First-principles data

NiTiSiO5 (Pnma) was studied in r²SCAN, where its volume equals 11.0 Å³/atom.
Within r2SCAN+rVV10, MgSnSb2 (I-42d) is found to have a density of 4.68 g/cm³, an energy above competing phases of 22 meV/atom and a cohesive energy of 2.91 eV/atom.
Within G₀W₀@r2SCAN, NaScGeS4 (C2/m) is found to have a calculated excess of the least direct gap over the band gap by G0W0, before the exciton of 0.04 eV.
Mo5NiP2 (P4_2) was studied in r2SCAN+rVV10, where its formation energy equals -0.37 eV/atom.
Within r²SCAN, HfCu2 (I4/mmm) (nonmagnetic calculation) is found to have a bulk modulus of 148 GPa.
BaPdO2 (Pnma) was studied in G₀W₀@r2SCAN, where its calculated excess of the least direct gap over the band gap by G0W0, before the exciton equals 0.03 eV.
VSb2Se7 (P-1) was studied in r2SCAN+rVV10, where its volume equals 26.1 Å³/atom.
Al2VO4 (C2) was studied in HSE, where its calculated least direct gap equals 2.17 eV, its density equals 4.20 g/cm³ and its energy above competing phases equals 19 meV/atom.
TaMo2C2 (Cmc2_1) was studied in r²SCAN, where its formation energy equals -0.34 eV/atom.
Within r2SCAN+rVV10, Ti3Te7 (P2_1/m) is found to have a formation energy of -0.72 eV/atom.
Within r2SCAN+U, Mn2MoO6 (P4_2/mnm) is found to have a formation energy of -1.95 eV/atom.
Co4Pd6Pt4Be (I4/mmm) was studied in r²SCAN, where its density equals 13.62 g/cm³, its energy above competing phases equals 42 meV/atom and its cohesive energy equals 4.81 eV/atom.